compound  space group  case  theory  remark  relative energy taking the Cm atomic ordering with 54% unlike-species pairs as zero [meV per atom]
AlGaB2N4  P1  P1-ordered, unlike-pair fraction 54%  PBE  doubtful: it includes the strain energy of another functional's geometry  -66.89